compound, case, method, remark, log10 of the uptake rate on H-terminated Si normalized to that on SiO2 at 150 °C, log10 of the uptake rate on H-terminated Si normalized to that on SiO2 at 250 °C, log10 of the uptake rate on H-terminated Si normalized to that on SiO2 at 350 °C
H-terminated Si(100)-(2×1) (one H per dimer atom) vs. a-SiO2 (4.1 OH/nm²), "initial uptake of dimethylbis(methylcyclopentadienyl)hafnium with no inhibitor, gas-phase precursor at a pressure of 10 Pa", transition-state theory on r2SCAN+rVV10 (no better than guessing on published processes), "this method missed its lab check on sticking probabilities; first steps on ideal surfaces, not a film's selectivity; one patch of a glass that a learned potential made; the slab has a lower form; this approach missed its lab check on selectivity", -11.9, -9.6, -8.0